First-principles data

| Compound | Space group | System | Theory | Remark | Result |
|---|---|---|---|---|---|
| one Au atom on free-standing monolayer 1T-TiS2 with one S vacancy in the upper face | - | where it lands from above | r2SCAN+rVV10 | - | net Bader charge of Au -0.45 e; m_Hirshfeld(Au) 0.00 Bohr magnetons; net spin moment 0 Bohr magnetons; shortest Au-Ti distance 2.70 Å |
| Au_Zr in a-Ni₅₀Zr₅₀ | - | mean over sites | DFT-r2SCAN | a learned potential made the glass | net Bader charge of Au -1.21 e; volume assigned to gold by Bader partitioning of the charge density 22.9 Å3; magnetic moment of Au 0.0 Bohr magnetons; distance between Au and the closest atom 2.63 Å |
| HfN | Fm-3m | Auᵢ diffusion | DFT-r2SCAN | - | net atomic charge of Au from Bader analysis, lowest-energy state -1.34 e; Au magnetic moment in the lowest-energy configuration 0.0 Bohr magnetons; defect relaxation volume in the ground state 29.8 Å3; shortest Au-N distance in the lowest-energy state 2.05 Å; shortest Au-Hf distance in the lowest-energy state 2.45 Å |
| an extra Au atom in amorphous Pd78Cu6Si16 | - | relaxed from the largest voids, mean over sites | DFT-r2SCAN | a learned potential made the glass | QB(Au), relaxed site -0.28 e; Bader atomic volume of Au in the relaxed resting position 17.9 Å3; local magnetic moment of Au in the relaxed position 0.0 Bohr magnetons; nearest-neighbor distance of Au in the relaxed structure 2.54 Å |
| Au atom inserted into amorphous Ta₅₀C₂₅N₂₅ | - | relaxed from the largest voids, mean over sites | DFT-r2SCAN | a learned potential made the glass | QB(Au), relaxed site -0.85 e; Bader atomic volume of Au in the relaxed resting position 19.6 Å3; local magnetic moment of Au in the relaxed position 0.0 Bohr magnetons; nearest-neighbor distance of Au in the relaxed structure 2.35 Å |
| Au atom inserted into amorphous TaN | - | relaxed from the largest voids, mean over sites | DFT-r2SCAN | a learned potential made the glass | QB(Au), relaxed site -0.97 e; Bader atomic volume of Au in the relaxed resting position 21.6 Å3; local magnetic moment of Au in the relaxed position 0.0 Bohr magnetons; nearest-neighbor distance of Au in the relaxed structure 2.55 Å |
| Au atom inserted into amorphous WN | - | relaxed from the largest voids, mean over sites | DFT-r2SCAN | a learned potential made the glass | QB(Au), relaxed site -0.42 e; Bader atomic volume of Au in the relaxed resting position 19.9 Å3; local magnetic moment of Au in the relaxed position 0.0 Bohr magnetons; nearest-neighbor distance of Au in the relaxed structure 2.29 Å |
| Ge | Fd-3m | interstitial Au at the extrinsic stacking fault on (111), charge +1 | r2SCAN (VASP) | - | net Bader charge on Au at the most stable site in or next to the fault -0.4 e; d_min(Au–Ge) at the lowest-energy site in or beside the fault 2.536 Å; Bader charge of Au far from the fault -0.4 e; shortest nearest-neighbour distance d(Au–Ge) at a site remote from the fault 2.543 Å |